Computed values

Task: estimate the PBE+D3(BJ) result for NbSnS4 in P2/m.
Answer: lattice parameter a 5.603 Å, lattice parameter b 3.507 Å, unit-cell edge length c 6.448 Å, D_calc 4.455 g/cm3, mean nearest-neighbour distance 2.494 Å and lattice angle β of the conventional cell 90.70 degrees

Task: estimate the r2SCAN result for vanadium at a substitutional site in alpha-Ti in P63/mmc (site fraction 1/36).
Answer: near-Fermi-level density of states (DOS, window half-width ≈ 0.4 eV) 1.104 states/eV per atom

Q: What does PBE give for Ta2NbGe4Si2 in C222?
A: The near-Fermi-level density of states (DOS, window half-width ≈ 0.2 eV) is 0.397 states/eV per atom.

Task: estimate the PBE result for EuSe in Fm-3m (remark: doubtful).
Answer: near-Fermi-level density of states (DOS, window half-width ≈ 0.4 eV) 0.212 states/eV per atom and spin polarisation of the electronic states near the Fermi level 82.62 %

Task: estimate the LDA result for germanium at the arsenic position in ordered AlP0.5As0.5 in P-4m2 (site fraction 1/8).
Answer: lattice parameter a 3.914 Å, unit-cell edge length c 5.554 Å, ⟨d⟩ from the doped site to its 4 NNs 2.421 Å and per-atom volume change ΔV/V0 0.324 %

Q: What does GFN1-xTB (tight binding) give for ordered Al0.5Ga0.5P in Cm?
A: The mean atomic volume is 21.9 A^3/atom.

Q: What does PBE give for indium at the silicon position (site 2 of 2) in LaSi2NbO8 in I-4m2 (site fraction 1/6)?
A: The calculated maximum gap around the Fermi energy is 1.729 eV and the calculated energy separation between the highest filled and lowest empty states is 0.000 eV.

Q: What does rev-vdW-DF2 give for alpha-GeSe in Pnma (remark: doubtful)?
A: The hole eff. mass (directional harmonic avg.) is 0.327 m0.

Task: estimate the PET-OMat-S (machine-learned potential) result for neutral niobium on the tantalum site (next to 12 Co, 1 Nb and 3 Ti) in TiTa2NbCo8 in P3m1 (36-atom supercell, referenced to the pure elements).
Answer: energy of formation 0.22 eV

Task: estimate the r2SCAN+rVV10 result for an ultrathin sheet of SnSb2Te4 in R-3m (1 ML).
Answer: conduction band minimum below the vacuum level 4.31 eV

Task: estimate the PBE result for a PdAgCuIn(11-20) slab in P3m1 (slab thickness = 7.6 Å).
Answer: vacuum work function 4.30 eV

Task: estimate the PBEsol result for a neutral Au-on-Mg antisite in B2 MgAu in Pm-3m (32-atom cell, Mg-rich).
Answer: energy of formation 2.15 eV

Task: estimate the PBEsol result for a rutile GeO2(101) slab (slab thickness = 7.3 Å).
Answer: surface energy γ 1.62 J/m²

Task: estimate the PBEsol result for ordered AlSb0.2P0.2As0.6 in Cm.
Answer: average distance from P to its 4 nearest neighbors 2.401 Å and average distance from Sb to its 4 nearest neighbors 2.624 Å

Task: estimate the PW91 result for a δ-WN(11-20) slab (slab thickness = 5.7 Å).
Answer: vacuum work function 4.23 eV
In the lab, WN (phase not stated) shows a work function of 5 eV.

Q: What does PBEsol give for the (010) surface of TaNb in Cmmm (13.9 Å film)?
A: The vacuum work function is 4.71 eV.

Task: estimate the PBE result for a Pb3CdS4(11-20) slab in R-3m (slab thickness = 6.1 Å).
Answer: conduction band minimum below the vacuum level 4.32 eV

Q: What does r2SCAN give for a sheet of Ni2Ga2S4BrCl3?
A: The E_f is -0.71 eV atom⁻¹.

Task: estimate the HSE06@PBE result for a Ba2HfO4(001) slab in I4/mmm (slab thickness = 20.3 Å).
Answer: calculated minimum direct band gap 4.148 eV

Q: What does PBEsol give for an ordered ZnS0.5Se0.5(10-10) slab in P63mc (slab thickness = 10.1 Å)?
A: The mean nearest-neighbour distance is 2.299 Å, the geometric slab thickness excluding atomic radii is 9.664 Å and the smallest interatomic separation is 2.240 Å.

Q: What does rev-vdW-DF2 give for FeSe in P4/nmm (remark: doubtful)?
A: The lattice parameter a is 3.643 Å, the unit-cell edge length c is 5.472 Å, the D_calc is 6.166 g/cm3, the mean nearest-neighbour distance is 2.300 Å and the average interlayer spacing is 5.472 Å.
Experimentally, it has a = 3.775, c = 5.512 Å (PbO type, tetragonal, X-ray powder diffraction) and a density of 6.7 g/cm³ (300 K).

Q: What does MACE-MPA-0 (machine-learned potential) give for a trigonal Te(0001) slab (slab thickness = 9.9 Å) (remark: doubtful)?
A: The surface energy γ is 0.26 J/m².

Task: estimate the revPBE+D3(BJ) result for BiSbTe3 in R3m (remark: doubtful: it includes the strain energy of another functional's geometry).
Answer: E_f -0.17 eV atom⁻¹

Task: estimate the r2SCAN result for antimony at a substitutional site in c-Si (site fraction 1/54).
Answer: lattice parameter a 5.456 Å, ⟨d⟩ from the doped site to its 4 NNs 2.557 Å and per-atom volume change ΔV/V0 0.887 %